amorphous O0.6667Hf0.3333, missing oxygen atom (V_{O}), mean over sites by DFT-HSE06 (remark: this method failed its lab check; a learned potential made the glass) => charge-state transition level (-/2-) referenced to the VBM 4.84 eV, charge-state transition level (-/2-) under the CBM 0.78 eV, charge-state transition level (2+/0) referenced to the VBM 4.33 eV, charge-state transition level (2+/0) under the CBM 1.29 eV, charge-state transition level (0/2-) referenced to the VBM 4.90 eV, charge-state transition level (0/2-) under the CBM 0.71 eV
amorphous Sb53Se21Te26 by DFT-r2SCAN (remark: a learned potential made the glass) => static dielectric constant 45.106
amorphous Zr65Ba19Ti16 oxide by r²SCAN+rVV10 (remark: a learned potential made the glass; this method failed its lab check; its conductivities tend to be low) => κAF at 100 K 0.411 W m-1 K-1, κAF at 150 K 0.571 W m-1 K-1, κAF at 200 K 0.686 W m-1 K-1, κAF at 250 K 0.767 W m-1 K-1, κAF at 400 K 0.893 W m-1 K-1, κAF at 500 K 0.931 W m-1 K-1
amorphous B27Co64Mo9 by DFT-r2SCAN (remark: a learned potential made the glass; this method failed its lab check) => lattice component of the thermal conductivity at 300 K 0.85 W m-1 K-1